Q: What does r²SCAN+rVV10 give for a surface Si atom (bonded to 3 O, and to F of the adsorbate; 1.8 Å below the adsorbate-free surface's top heavy atom) beside reacted XeF2 (split into FHOXe (with OH from the slab, with no bond to the surface) and F (on Si)) on low-cristobalite SiO$_{2}$ (101) facet terminated by single silanols at 4.9/nm² (θ = 0.61 nm⁻²) (remark: other products may be lower)?
A: The shortest Si–O bond is 1.60 Å, the maximum Si–O bond length is 1.61 Å and the surface–adsorbate Si–F bond length is 1.58 Å.